Formula; Case; Functional; Remark; Rising-edge energy at 0.25 Mb in the O K-edge absorption spectrum [eV]; O K-edge absorption centroid position in the 528–548 eV window [eV]; O K-edge XAS peak position (1st of 4 peaks) [eV]; O K-edge NEXAFS peak energy (2nd peak out of 4) [eV]; O K-edge XAS peak energy E_peak (3rd of 4) [eV]; Photon energy of the 4th of 4 absorption maxima at the oxygen K edge [eV]
non-crystalline InGaZnO4 formed by cooling at 3 kelvin per picosecond; "O atom (of a hydroxyl; neighbours Zn at 1.94 Å (which has 4 O), In at 2.11 Å (5 O); H at 0.990 Å; 0.99 Å from the defect) at interstitial H (charge +1; as a hydroxyl; nearest metals Zn at 2.5 Å, In at 2.6 Å, Ga at 2.9 Å, Zn at 2.9 Å and Zn at 3.1 Å), broadening = 1 eV, energy calibrated to expt. ZnO peak"; r²SCAN with half a core hole; "such values missed their lab check; a learned potential made the glass; includes a lasting rearrangement of the glass"; 532.80; 540.23; 534.1; 536.6; 539.5; 541.5